Compound	Space group	System	Functional	N(E) within ~0.4 eV of E<sub>F</sub> [states/eV per atom]
Sn<sub>3</sub>CuAg<sub>11</sub>Sb	Pmm2, No. 25	-	HSE06 hybrid DFT	0.228
Au<sub>2</sub>Pd<sub>3</sub>Ca	P6/mmm, No. 191	La<sub>Ca</sub> center, 1 in 6	DFT (PBEsol)	0.546
Cu<sub>4</sub>PdSb	F-43m, No. 216	-	r²SCAN+rVV10	0.399
dizirconium silicide	I4/mcm, No. 140	-	vdW-DF-cx	0.609